The band of the bend of OH bonded to Si (the higher in wavenumber of 2 such; one mode per cell) at the reacting site after the step B-O-H* + HfCl4 → B-O-HfCl3* + HCl (earlier: BCl3 binds at O-H and loses Cl as HCl, then H2O replaces the grafted group's Cl with OH, releasing HCl (twice)) on α-cristobalite SiO2(101) with a single-silanol density of 4.9 nm⁻² (1.6 nm² supercell) was studied in r2SCAN+rVV10 (remark: not checked against measurements; the product may have lower forms), where its infrared intensity I_⊥ (per cell, field perpendicular to the surface plane) equals 9.6 km/mol.
The band of the Si-Si stretch of Si bonded to two Si (mixed with the motion of the slab's own bonds; one mode per cell) at the reacting site after the step SiH2* → Si* + H2(g) (bridging the two atoms of one dimer (Si and Si)) on slab of Si(001) with an otherwise unterminated 2×1 surface (2.4 nm² supercell) was studied in r2SCAN+rVV10 (remark: not checked against measurements; the product may have lower forms), where its infrared intensity I_⊥ (per cell, field perpendicular to the surface plane) equals 0.4 km/mol.